Calculated properties

Q: What does r²SCAN+rVV10 on rev-vdW-DF2 geometries give for an ordered monolayer of the carboxylic acid C8H8O2 (R-COOH → RCOO* + H*, R = benzyl, H* on a surface anion) on clean anatase TiO2(101) surface (packing density 2.58 molecules/nm², 1 per supercell) (remark: not checked against measurements)?
A: The reaction energy per molecule (from the uncoated surface and the gas, negative if favourable) is -1.99 eV.

Task: estimate the optB88-vdW on rev-vdW-DF2 geometries result for an ordered monolayer of the phosphonic acid C6H2F5O3P (R-PO(OH)2 → RPO3H* + ½ H2, R = pentafluorophenyl) on bare Al(111) (2.9 molecules per nm², 1 per cell) (remark: not checked against measurements; a thicker slab binds a little more weakly).
Answer: reaction energy per molecule (from the uncoated surface and the gas, negative if favourable) -3.04 eV